Simulation summary

Q: What does revTPSS give for rhombohedral Y$_{3}$InAlN$_{5}$ [R3m, rhombohedral]?
A: The hole effective mass (harmonic mean over directions) is 0.614 m_e.

Q: What does PBEsol give for monoclinic Be$_{2}$HgSe$_{3}$ [Cc, monoclinic]?
A: The hole effective mass (harmonic mean over directions) is 0.358 m_e.

Task: estimate the TASK result for SnPbMg2Se2Te2 [P3m1] (-2% biaxial strain in the (0001) plane).
Answer: hole effective mass (harmonic mean over directions) 0.602 m_e and median optical transition energy 5.010 eV

Q: What does PBEsol give for trigonal BaMn$_{2}$F$_{6}$ [P$\bar{3}$1m, trigonal] (constrained to the SrMn$_{2}$F$_{6}$ lattice) (remark: doubtful)?
A: The hole effective mass (harmonic mean over directions) is 6.531 m_e.

Task: estimate the LDA result for orthorhombic MgSnPSb [I2$_{1}$2$_{1}$2$_{1}$, orthorhombic] (constrained to the MgSnPAs lattice).
Answer: hole effective mass (harmonic mean over directions) 0.195 m_e

Task: estimate the LDA result for rhombohedral CS$_{14}$ [R$\bar{3}$m, rhombohedral] (pressure: 1.5 GPa).
Answer: hole effective mass (harmonic mean over directions) 1.512 m_e

Q: What does r2SCAN give for BeZnHgSe3 [Cm]?
A: The hole effective mass (harmonic mean over directions) is 0.305 m_e.

Task: estimate the r2SCAN result for tetragonal Sr$_{4}$CaO$_{5}$ [I4/m, tetragonal].
Answer: hole effective mass (harmonic mean over directions) 0.892 m_e, Hill-averaged shear modulus G$_{H}$ 63.19 GPa, aggregate Young's modulus Y (VRH) 155.8 GPa, single-crystal elastic constant C11 187.7 GPa and single-crystal elastic constant C12 54.64 GPa

Task: estimate the r2SCAN result for trigonal Pb$_{3}$P$_{2}$Se$_{6}$ [P$\bar{3}$, trigonal] (uniaxially strained by -2% along [1$\bar{1}$00]).
Answer: hole effective mass (harmonic mean over directions) 0.329 m_e, strain-induced change in total energy 0.904 meV per atom and uniaxial stress (tension positive) -0.481 GPa

Q: What does r2SCAN give for Rb5AgO2S [P4/mmm] (remark: doubtful)?
A: The hole effective mass (harmonic mean over directions) is 2.161 m_e.

Task: estimate the PBEsol result for monoclinic Ag$_{2}$AlBiO$_{4}$ [P2/m, monoclinic] (remark: doubtful).
Answer: hole effective mass (harmonic mean over directions) 0.829 m_e

Q: What does BLYP give for orthorhombic Al$_{8}$Sb$_{7}$As [Fmm2, orthorhombic]?
A: The hole effective mass (harmonic mean over directions) is 0.187 m_e.

Q: What does r2SCAN+D3(BJ)-ATM give for monoclinic C$_{6}$F$_{4}$Br$_{2}$ [P2$_{1}$/c, monoclinic]?
A: The hole effective mass (harmonic mean over directions) is 2.366 m_e.

Q: What does PBEsol give for monoclinic Cu$_{5}$InF$_{8}$ [C2/m, monoclinic] (remark: doubtful: it relaxed to a cell whose proportions differ from the given one's by over 8%)?
A: The hole effective mass (harmonic mean over directions) is 5.482 m_e.

Task: estimate the r2SCAN+D3(BJ) result for monoclinic AlGaTe$_{2}$ [Cm, monoclinic] ((001)-plane biaxial strain: -1.5%).
Answer: hole effective mass (harmonic mean over directions) 0.327 m_e, strain-induced change in total energy 4.037 meV per atom and average in-plane normal stress (+ tensile, − compressive) -1.432 GPa

Q: What does PBEsol give for triclinic MgGaBSe$_{2}$STe [P1, triclinic] (remark: doubtful)?
A: The hole effective mass (harmonic mean over directions) is 1.042 m_e.

Task: estimate the SCAN result for rhombohedral Mg$_{4}$Ge$_{3}$Se$_{5}$Te$_{2}$ [R3m, rhombohedral] ((0001)-plane biaxial strain: -3%).
Answer: hole effective mass (harmonic mean over directions) 1.055 m_e, strain-induced change in total energy 16.34 meV per atom and average in-plane normal stress (+ tensile, − compressive) -3.950 GPa

Q: What does LDA give for cubic barium titanate [Pm$\bar{3}$m, cubic] (remark: doubtful)?
A: The hole effective mass (harmonic mean over directions) is 1.112 m_e.

Q: What does r2SCAN+D3(BJ) give for monoclinic C$_{24}$H$_{16}$S$_{2}$ [P2$_{1}$/c, monoclinic] (pressure: 0.5 GPa)?
A: The hole effective mass (harmonic mean over directions) is 2.220 m_e.

Task: estimate the r2SCAN result for cubic Ba$_{4}$Al$_{6}$O$_{12}$Te [I$\bar{4}$3m, cubic] (remark: doubtful).
Answer: hole effective mass (harmonic mean over directions) 2.132 m_e

Task: estimate the PBEsol result for trigonal PbMgS$_{2}$ [P3m1, trigonal] (pressure: 4 GPa).
Answer: hole effective mass (harmonic mean over directions) 0.555 m_e

Q: What does MVS give for monoclinic GaNF [C2/m, monoclinic] (remark: doubtful)?
A: The hole effective mass (harmonic mean over directions) is 2.380 m_e.

Task: estimate the PBEsol result for trigonal BaSiV$_{2}$O$_{8}$ [P$\bar{3}$m1, trigonal] (remark: doubtful).
Answer: hole effective mass (harmonic mean over directions) 1.840 m_e

Task: estimate the r2SCAN result for vacancy-ordered double perovskite cesium platinum iodide ((111)-plane biaxial strain: +1.5%) (remark: doubtful).
Answer: hole effective mass (harmonic mean over directions) 1.015 m_e

Task: estimate the r2SCAN+D3(BJ) result for cubic xenon [Fm$\bar{3}$m, cubic] (pressure: 8 GPa).
Answer: hole effective mass (harmonic mean over directions) 0.679 m_e

Task: estimate the r2SCAN result for monoclinic potassium tetratitanate [C2/m, monoclinic] (pressure: 12 GPa) (remark: doubtful).
Answer: hole effective mass (harmonic mean over directions) 5.910 m_e

Task: estimate the HSE06+D3 result for C4H10N4O2 [P-1] (at 4 GPa) (remark: doubtful).
Answer: hole effective mass (harmonic mean over directions) 6.158 m_e

Task: estimate the r2SCAN result for orthorhombic MgScNO [Pbcm, orthorhombic] (remark: doubtful).
Answer: hole effective mass (harmonic mean over directions) 0.512 m_e

Task: estimate the r2SCAN+rVV10 result for rhombohedral BiGa$_{2}$FeO$_{6}$ [R3, rhombohedral] (remark: not the ground state).
Answer: hole effective mass (harmonic mean over directions) 1.929 m_e and maximum site-projected spin moment 4.040 Bohr magnetons

Q: What does PBEsol give for monoclinic CdSbS$_{2}$Cl [C2/m, monoclinic]?
A: The hole effective mass (harmonic mean over directions) is 0.905 m_e, the Hill-averaged shear modulus G$_{H}$ is 20.24 GPa, the aggregate Young's modulus Y (VRH) is 51.50 GPa, the isotropic Poisson ratio (VRH) is 0.273 and the speed of sound (longitudinal, polycrystalline) is 3.667 km/s.

Q: What does TASK give for orthorhombic Rb$_{2}$TaNbO$_{6}$ [Imm2, orthorhombic] (+3.38% shear, axes [010] and [100]) (remark: doubtful)?
A: The hole effective mass (harmonic mean over directions) is 1.696 m_e.

Q: What does r2SCAN+D3(BJ)-ATM give for monoclinic Ba$_{2}$Cu$_{2}$Cd$_{2}$O$_{5}$ [C2/m, monoclinic]?
A: The hole effective mass (harmonic mean over directions) is 2.311 m_e.